We ran GGA-PBE on nitratine (nitrate of soda) (-0.5% uniaxial strain along [11-20]) and found that its electron effective mass is 2.40 electron masses.